DFT (r2SCAN) gives Mg<sub>3</sub>Au<sub>3</sub>Al<sub>2</sub> [P6<sub>3</sub>/mcm] an Im ε<sub>inter</sub> at ħω = 0.5 eV of 127, an Im ε<sub>inter</sub> at ħω = 0.75 eV of 69, an Im ε<sub>inter</sub> at ħω = 1 eV of 59, an Im ε<sub>inter</sub> at ħω = 1.25 eV of 43, an Im ε<sub>inter</sub> at ħω = 1.5 eV of 35 and an Im ε<sub>inter</sub> at ħω = 2 eV of 20.
r2SCAN+U predicts that monoclinic RbPb2CeCl8 [P2/m] has an electron mass 2° off the [101] direction of 11 mₑ and an electron mass 3° off the [10−1] direction of 47 mₑ.